the Σ25 (710)[001] symmetric tilt grain boundary in bcc Ta
functional: r²SCAN
minimum Ta–Ta separation: 2.63 Å